Computed values

CaLaCu4 (space group Immm)
functional: r²SCAN
spectral width of the hyperbolic regime: 0.00 eV
mean ε2 over 800–2500 nm (interband only, no Drude term): 37

In3LaMgRh (space group Pmma)
functional: r²SCAN
Mg quadrupolar coupling magnitude: 14.1 MHz
maximum magnesium nuclear quadrupole resonance (NQR) frequency: 4.24 MHz
Vzz(Rh): -2.81 ×10²¹ V/m²
asymmetry parameter η of the Rh EFG tensor: 0.89

MnNiTe (space group F-43m)
functional: r²SCAN
B/G ratio: 2.12
longitudinal wave speed cL: 4.77 km/s
vt: 2.56 km/s
Debye sound velocity vD: 2.86 km/s
Debye temperature TD: 326 K
minimum lattice thermal conductivity: 0.80 W m⁻¹ K⁻¹

AgF2O2V (space group P2_1/m)
functional: r²SCAN
density: 4.84 g cm⁻³

ordered SrNi2Sn1.5Ge0.5 (space group P-4m2)
functional: r²SCAN
partial DOS of Sr 4d states at EF per eV and Sr atom: 0.43
partial DOS of Ni 3d states at EF per eV and Ni atom: 0.60
partial DOS of Sn 5s states at EF per eV and Sn atom: 0.040
partial DOS of Sn 5p states at EF per eV and Sn atom: 0.48
partial DOS of Ge 4s states at EF per eV and Ge atom: 0.038
partial DOS of Ge 4p states at EF per eV and Ge atom: 0.38

Tc2Ru5Ir (space group Amm2)
functional: r²SCAN
partial DOS of Tc 4d states at EF per eV and Tc atom: 0.62
partial DOS of Ru 4d states at EF per eV and Ru atom: 0.67
partial DOS of Ir 5d states at EF per eV and Ir atom: 0.40

Al2Ga5 (space group P4/mbm)
functional: r²SCAN
bulk modulus K: 65 GPa

Al3RhSc2 (space group P6_3/mmc)
functional: r²SCAN
interband imaginary permittivity ε″ at 0.5 eV: 74
interband imaginary permittivity ε″ at 0.75 eV: 51
interband imaginary permittivity ε″ at 1 eV: 42
interband imaginary permittivity ε″ at 1.25 eV: 29
interband imaginary permittivity ε″ at 1.5 eV: 28
interband imaginary permittivity ε″ at 2 eV: 22

Cl4INa (space group C2/c)
functional: HSE06
theoretical direct gap Eg^dir: 3.42 eV
theoretical band gap with SOC: 3.27 eV
theoretical lowest direct energy gap with spin–orbit effects: 3.31 eV

GeNi2Sc2 (space group C2/c)
functional: r²SCAN
450 nm reflectance: 48 %
550 nm reflectance: 48 %
633 nm reflectance: 52 %
650 nm reflectance: 53 %

InPd2SiSr (space group P4/nmm)
functional: r²SCAN
volume-specific absorption cross-section σ_abs/V of a small sphere in H₂O (400–700 nm): 36 μm²/μm³
volume-specific absorption cross-section σ_abs/V of a small sphere in H₂O (700–1350 nm): 4.4 μm²/μm³

CoNdSi (space group P4/nmm)
functional: r²SCAN
volume-specific absorption cross-section σ_abs/V of a small sphere in H₂O (400–700 nm): 16 μm²/μm³
volume-specific absorption cross-section σ_abs/V of a small sphere in H₂O (700–1350 nm): 6.0 μm²/μm³

CrGaTa (space group Imma)
functional: r²SCAN
remark: With all its spins parallel, the crystal lies 153 meV per spin above this order in r2SCAN, which is far less than in the model. So its spins don't follow the model, and none of these values can be relied on
Néel temperature: 1160 K
magnetic transition temperature (MFA): 1860 K
Weiss temperature: -1700 K
bandwidth of spin-wave excitations: 531 meV
maximum spin-wave velocity: 160 km/s
velocity of the slowest spin waves: 89 km/s

ordered Hg0.5Cd0.5S2C2N2 (space group I-4)
functional: r²SCAN
bulk modulus K: 9 GPa

C12H13CuNO3 (space group P-1)
functional: HSE06
theoretical bandgap energy: 3.0 eV

AgAlSn2Sr (space group I-4m2)
functional: r²SCAN
heat of formation: -0.3 eV per atom